Simulation summary

| formula | symmetry | method | result |
|---|---|---|---|
| ZrTiTaW2C5 | P3m1 | DFT (r2SCAN) | calculated density 11.39 g/cm^3; energy above the lowest-energy combination of other phases 101 meV per atom; E_coh 7.76 eV/atom; DOS at the Fermi level 0.29 per eV per atom |
| Sc3SbAs | P4/nmm | DFT-PBEsol | calculated density 5.17 g/cm^3; energy above the lowest-energy combination of other phases 125 meV per atom; DOS at the Fermi level 0.65 per eV per atom |
| Rh2WO6 | I4/m | DFT (r2SCAN) | calculated density 6.69 g/cm^3; energy above the lowest-energy combination of other phases 83 meV per atom; E_coh 5.43 eV/atom |
| MoSi7Se8S7Cl | P1 | optB88-vdW | calculated density 3.24 g/cm^3; energy above the lowest-energy combination of other phases 129 meV per atom |
| MgTi3Zn2Ga10 | P4/mmm | DFT (r2SCAN) | calculated density 6.67 g/cm^3; energy above the lowest-energy combination of other phases 65 meV per atom; E_coh 3.21 eV/atom; DOS at the Fermi level 0.33 per eV per atom |
| CuInSiSe4 | I-4 | r2SCAN+rVV10 | calculated density 5.03 g/cm^3; energy above the lowest-energy combination of other phases -2 meV per atom; E_coh 3.73 eV/atom |
| Zr3TaN4 | Cmmm | DFT (r2SCAN) | calculated density 9.10 g/cm^3; E_coh 7.23 eV/atom; DOS at the Fermi level 0.355 per eV per atom |
| AlSi3C3N | P3m1 | DFT (r2SCAN) | calculated density 3.23 g/cm^3; energy above the lowest-energy combination of other phases 30 meV per atom; E_coh 6.25 eV/atom |